First-principles data

We ran hybrid DFT (HSE06) on AgCuCdSnSe2S2 (space group C2) (1 + 1 superlattice) and found that its onset of strong absorption (10 per μm) is 1.847 eV, its reflectance at 589 nm is 31.41 %, its refractive index at 589 nm is 3.214, its extinction coefficient at 589 nm is 0.993, its refractive index at 193 nm is 2.597 and its extinction coefficient at 193 nm is 1.602.
When AlGaSSe2 (space group Imm2) (1 + 1 superlattice) is calculated with RS-DDH, the onset of strong absorption (10 per μm) is 4.524 eV, the reflectance at 589 nm is 15.20 %, the refractive index at 589 nm is 2.278, the extinction coefficient at 589 nm is 0.000, the refractive index at 193 nm is 2.892 and the extinction coefficient at 193 nm is 1.496.
We ran DD-PBE0 on B2AsP (space group P-4m2) (3 + 3 superlattice) and found that its onset of strong absorption (10 per μm) is 3.982 eV, its reflectance at 589 nm is 25.98 %, its refractive index at 589 nm is 3.079, its extinction coefficient at 589 nm is 0.002, its refractive index at 193 nm is 5.119 and its extinction coefficient at 193 nm is 3.436.
When lanthanum potassium fluoride (LaKF4) (space group P4/mmm) is calculated with hybrid DFT (HSE06), the onset of strong absorption (10 per μm) is 9.961 eV, the reflectance at 589 nm is 3.822 %, the refractive index at 589 nm is 1.486, the extinction coefficient at 589 nm is 0.000, the refractive index at 193 nm is 1.565 and the extinction coefficient at 193 nm is 0.000.
We ran rSCAN on cubic perovskite YAlO3 and found that its onset of strong absorption (10 per μm) is 5.242 eV, its reflectance at 589 nm is 12.47 %, its refractive index at 589 nm is 2.092, its extinction coefficient at 589 nm is 0.000, its refractive index at 193 nm is 2.699 and its extinction coefficient at 193 nm is 1.276. Measurements on YAlO3 (perovskite) find a refractive index of 1.94 (emission peak 347 nm).
When cubic LaAlO3 is calculated with hybrid DFT (HSE06), the onset of strong absorption (10 per μm) is 6.817 eV, the reflectance at 589 nm is 11.12 %, the refractive index at 589 nm is 2.001, the extinction coefficient at 589 nm is 0.000, the refractive index at 193 nm is 2.518 and the extinction coefficient at 193 nm is 0.033. As measured, LaAlO3 (R-3c) has a refractive index of 2 (single crystal, at 611 nm).
We ran hybrid DFT (HSE06) on Zn2C (space group Fm-3m) and found that its onset of strong absorption (10 per μm) is 2.293 eV, its reflectance at 589 nm is 31.06 %, its extinction coefficient at 589 nm is 0.372, its refractive index at 193 nm is 2.559 and its extinction coefficient at 193 nm is 2.406.
We ran revM06 on CaBiSbO4 (space group Cm) (1 + 1 superlattice) and found that its onset of strong absorption (10 per μm) is 5.530 eV, its reflectance at 589 nm is 12.70 %, its refractive index at 589 nm is 2.107, its extinction coefficient at 589 nm is 0.000, its refractive index at 193 nm is 3.080 and its extinction coefficient at 193 nm is 0.633.
When chalcopyrite CuBS2 is calculated with hybrid DFT (HSE06), the onset of strong absorption (10 per μm) is 4.199 eV, the reflectance at 589 nm is 20.43 %, the refractive index at 589 nm is 2.650, the extinction coefficient at 589 nm is 0.000, the refractive index at 193 nm is 2.574 and the extinction coefficient at 193 nm is 1.843.
We ran DFT-PBEsol on ordered BaZn0.5Hg0.5O2 (space group P2/m) (1 + 1 superlattice) and found that its onset of strong absorption (10 per μm) is 3.239 eV, its reflectance at 589 nm is 12.63 %, its refractive index at 589 nm is 2.103, its extinction coefficient at 589 nm is 0.000, its refractive index at 193 nm is 1.820 and its extinction coefficient at 193 nm is 0.911.
We ran TASK on GeS2 (space group P42/nmc) and found that its onset of strong absorption (10 per μm) is 4.303 eV, its reflectance at 589 nm is 17.30 %, its refractive index at 589 nm is 2.425, its extinction coefficient at 589 nm is 0.000, its refractive index at 193 nm is 2.815 and its extinction coefficient at 193 nm is 2.050. Experiment gives GeS2 (amorphous) a refractive index of 2.1635 (at 532 nm).
When KO (space group Cmce) is calculated with PBE0, the onset of strong absorption (10 per μm) is 5.715 eV, the reflectance at 589 nm is 4.488 %, the refractive index at 589 nm is 1.538, the extinction coefficient at 589 nm is 0.000, the refractive index at 193 nm is 1.477 and the extinction coefficient at 193 nm is 0.244.
When ordered Na0.5Li0.5ScS2 (space group P3m1) (3 + 3 superlattice) is calculated with DFT-PBEsol, the onset of strong absorption (10 per μm) is 2.405 eV, the reflectance at 589 nm is 29.52 %, the refractive index at 589 nm is 3.380, the extinction coefficient at 589 nm is 0.014, the refractive index at 193 nm is 1.703 and the extinction coefficient at 193 nm is 1.718.
When Sr2H2O2ClBr (space group P3m1) is calculated with DFT-PBEsol, the onset of strong absorption (10 per μm) is 5.592 eV, the reflectance at 589 nm is 8.708 %, the refractive index at 589 nm is 1.837, the extinction coefficient at 589 nm is 0.000, the refractive index at 193 nm is 2.575 and the extinction coefficient at 193 nm is 0.519.
We ran hybrid DFT (HSE06) on Rb2CuAuC4 (space group P4/mmm) (3 + 3 superlattice) and found that its onset of strong absorption (10 per μm) is 3.199 eV, its reflectance at 589 nm is 11.35 %, its refractive index at 589 nm is 2.016, its extinction coefficient at 589 nm is 0.000, its refractive index at 193 nm is 1.287 and its extinction coefficient at 193 nm is 0.619.
We ran PBE0 on aluminum gallium telluride (AlGaTe3) (space group Imm2) (1 + 1 superlattice) and found that its onset of strong absorption (10 per μm) is 3.605 eV, its reflectance at 589 nm is 19.91 %, its refractive index at 589 nm is 2.611, its extinction coefficient at 589 nm is 0.000, its refractive index at 193 nm is 2.452 and its extinction coefficient at 193 nm is 2.218.
We ran CAM-B3LYP on ordered ZnSe0.25Te0.75 (space group R3m) (remark: doubtful: the k-mesh, or the interpolation on it, may be too coarse) and found that its onset of strong absorption (10 per μm) is 5.424 eV.
When HfZrSSe3 (space group Pm) is calculated with HSE06+D3(BJ), the onset of strong absorption (10 per μm) is 2.124 eV, the reflectance at 589 nm is 39.06 %, the refractive index at 589 nm is 4.295, the extinction coefficient at 589 nm is 0.396, the refractive index at 193 nm is 2.350 and the extinction coefficient at 193 nm is 2.004.
We ran DFT (LDA) on ordered Ba0.5Ca0.5Mg2Sb2 (space group Cmmm) (1 + 1 superlattice) and found that its onset of strong absorption (10 per μm) is 1.401 eV, its reflectance at 589 nm is 48.35 %, its refractive index at 589 nm is 4.652, its extinction coefficient at 589 nm is 2.021, its refractive index at 193 nm is 0.675 and its extinction coefficient at 193 nm is 2.109.
We ran r2SCANh on lead sulfide (PbS2) (space group Pnnm) and found that its onset of strong absorption (10 per μm) is 1.905 eV, its reflectance at 589 nm is 30.62 %, its refractive index at 589 nm is 3.230, its extinction coefficient at 589 nm is 0.855, its refractive index at 193 nm is 1.853 and its extinction coefficient at 193 nm is 1.751.
We ran hybrid DFT (HSE06) on α-PbO2-type SnO2 (space group Pbcn) and found that its onset of strong absorption (10 per μm) is 4.946 eV, its reflectance at 589 nm is 10.39 %, its refractive index at 589 nm is 1.951, its extinction coefficient at 589 nm is 0.000, its refractive index at 193 nm is 2.169 and its extinction coefficient at 193 nm is 0.361. Experimentally, SnO2 (cassiterite, P42/mnm) has a refractive index of 2.03 (at 589 nm, mean index, natural mineral).
We ran DFT (r2SCAN) on BaPbTi2O6 (space group P4mm) (1 + 1 superlattice) and found that its onset of strong absorption (10 per μm) is 3.381 eV, its reflectance at 589 nm is 20.93 %, its refractive index at 589 nm is 2.687, its extinction coefficient at 589 nm is 0.000, its refractive index at 193 nm is 2.454 and its extinction coefficient at 193 nm is 1.524.
When YSeS (space group Pmmn) (2 + 2 superlattice) is calculated with DFT (r2SCAN), the onset of strong absorption (10 per μm) is 3.120 eV, the reflectance at 589 nm is 24.71 %, the refractive index at 589 nm is 2.973, the extinction coefficient at 589 nm is 0.092, the refractive index at 193 nm is 2.059 and the extinction coefficient at 193 nm is 1.879.
We ran HSEsol on tetragonal GeO2 and found that its onset of strong absorption (10 per μm) is 6.031 eV, its reflectance at 589 nm is 9.689 %, its refractive index at 589 nm is 1.904, its extinction coefficient at 589 nm is 0.000, its refractive index at 193 nm is 2.137 and its extinction coefficient at 193 nm is 0.202. In the lab, GeO2 (P42/mnm) shows a refractive index of 2.05 (tetragonal, rutile).